First-principles data

- ordered Mg$_{0.75}$Cd$_{0.125}$Zn$_{0.125}$O (Cmmm), neutral interstitial H atom, 32-atom supercell, elemental reference states: DFT (LDA) E$_{form}$ 2.12 eV
- Zr$_2$Ni$_4$ZnAl (P-3m1), (10-10) surface, film thickness 14.1 Å: DFT-HSE06 (remark: doubtful: it includes the strain energy of another functional's geometry) surface energy per unit area 2.33 J/m2
- hcp cobalt metal, substitutional Sc dopant, 1 of 36 replaced: DFT-r2SCAN density of states N(E) averaged over approximately E$_F$ ± 0.4 eV 0.848 states/eV per atom, near-E$_F$ spin polarization -66.90 %, net spin magnetization integrated over the cell 59.56 μ_B, largest atomic spin magnetic moment 1.882 μ_B
- cubic perovskite caesium calcium hydride: HSEsol hole conductivity effective mass (directional harmonic mean) 0.812 m_0, VRH shear modulus G 21.51 GPa, modulus of elasticity (Hill average) 50.55 GPa, elastic stiffness c11 55.35 GPa, elastic stiffness c12 11.18 GPa, elastic stiffness c44 21.14 GPa
- ordered ZrTe$_{0.5}$Se$_{1.5}$ (Pmn2$_1$): PET-OMAD-S+D3(BJ) (machine-learned potential) enthalpy of formation -1.19 eV/atom
- Sc$_2$FeRu$_3$C$_2$P$_2$ (Cm): DFT-r2SCAN enthalpy of formation -0.67 eV/atom
- ordered InP$_{0.125}$As$_{0.375}$Sb$_{0.5}$ (Pmm2), substitutional Sn on the In site (site 8 of 8), 1 of 16 replaced: DFT-r2SCAN (remark: doubtful) substitutional energy 0.96 eV
- Rb2ReCl6 (Fm-3m), (111) surface, 11.5 Å film: DFT-r2SCAN (remark: not the ground state) E$_{vac}$ − E$_{CBM}$ 3.90 eV
- Fe$_4$Pt (I4/m): DFT-PBEsol density of states N(E) averaged over approximately E$_F$ ± 0.2 eV 0.754 states/eV per atom, near-E$_F$ spin polarization -29.67 %, largest atomic spin magnetic moment 2.668 μ_B
- Sr2PdAg (P21/m), (010) surface, 4.6 Å film: HISS (remark: doubtful: it includes the strain energy of another functional's geometry) surface energy per unit area 0.58 J/m2
- TiAl2 (I41/amd), W substituting for Ti, 1 in 8: DFT-r2SCAN lattice constant a 3.937 Å, lattice parameter c 24.11 Å, average distance from the dopant site to its 12 nearest neighbors 2.808 Å, atomic volume change ΔΩ/Ω$_0$ -0.844 %
- MgZn$_2$S$_2$Se (Imm2), (100) surface, film thickness 11.7 Å: HSEsol computed smallest direct gap 3.281 eV
- ordered Ag$_2$Te$_{0.5}$Se$_{0.5}$S$_2$ (Cm): WC density of states N(E) averaged over approximately E$_F$ ± 0.4 eV 0.466 states/eV per atom
- V3Se4 (C2/m): PBEsol+SOC density of states N(E) averaged over approximately E$_F$ ± 0.4 eV 0.633 states/eV per atom, largest atomic spin magnetic moment 1.814 μ_B, maximum magnitude of the site-projected orbital moment 0.020 μ_B
- ordered Sn$_{0.4}$Ge$_{0.6}$Se$_{0.4}$Te$_{0.6}$ (R3m), neutral antisite Se on the Te sublattice (next to 3 Ge), 40-atom supercell, elemental reference states: SevenNet-l3i5 (machine-learned potential) E$_{form}$ -0.24 eV
- La$_6$PtSe$_5$ (C2/m), (010) surface, film thickness 6.4 Å: DFT-HSE06 computed E$_{gap}$ 0.35 eV
- ordered CdSnP$_{1.5}$Sb$_{0.5}$ (C2), substitutional Bi on the Sn site, 1 of 8 replaced: TM computed electronic gap between occupied and empty levels 0.000 eV
- Sc7Rh2Se2 (Imm2), (010) surface, 21.0 Å film: vdW-DF3-opt2 (remark: doubtful: it includes the strain energy of another functional's geometry) surface energy per unit area 1.91 J/m2
- TaMnCo$_2$ (Fm-3m), substitutional Mo on the Mn site, 1 of 8 replaced: DFT-r2SCAN substitutional energy 1.12 eV
- SrAg$_2$S$_2$ (P-3m1), (0001) surface, film thickness 20.7 Å: DFT-HSE06 surface energy per unit area 0.29 J/m2
- Ni$_3$Cu$_2$Ga (Cmmm): OFR2 computed E$_{gap}$ 0.00 eV
- TiTa$_2$W$_2$Mo$_4$ (C2/m): EAM (force field) bulk modulus 233 GPa
- C15 NbCo2 (Fd-3m), Li substituting for Nb, 1 in 8: DFT-r2SCAN (remark: doubtful) net spin magnetization integrated over the cell 26.4 μ_B, largest atomic spin magnetic moment 1.835 μ_B
- NiAg$_2$Al$_5$ (R3m), (11-20) surface, film thickness 7.1 Å: DFT-r2SCAN (remark: doubtful: it includes the strain energy of another functional's geometry) surface energy per unit area 1.11 J/m2